InHg2 (I4/mmm) | PET-MAD-S 1.6 (machine-learned potential) | enthalpy of formation: 0.0 eV atom⁻¹
rhombohedral LaOF | LDA (VWN) (remark: doubtful: it includes the strain energy of another functional's geometry) | energy per atom referenced to the P4/nmm structure: -1.19 meV atom⁻¹
NaO3Cl (P21/m) | PBEsol | computed E_g^dir: 5.139 eV
NbZrCN (P4/mmm), -1.5% uniaxial strain along [100] | PBEsol | electronic DOS g(E_F): 0.351 states/eV per atom | Fermi-surface average of v_F: 7.874 10⁵ m/s | E_strain: 3.616 meV atom⁻¹ | applied uniaxial stress (σ > 0 for tension): -6.703 GPa
ordered MgS0.5Se0.5 (P3m1), [0001] axis strained uniaxially by +1% | PBEsol | volume: 24 Å³ per atom
Ti2CaGeO6 (Fm-3m), pressure: 3 GPa | CHGNet 0.3.0 (machine-learned potential) | volume: 11 Å³ per atom
Ga4ZnMgO8 (F-43m) | MACE-MPA-0 (machine-learned potential) | polycrystalline longitudinal sound velocity: 6.897 km s⁻¹ | polycrystalline transverse sound velocity: 3.637 km s⁻¹ | Debye temperature from elastic wave velocities: 548.1 K
PbZn5STe5 (P3m1) | r²SCAN | volume: 29 Å³ per atom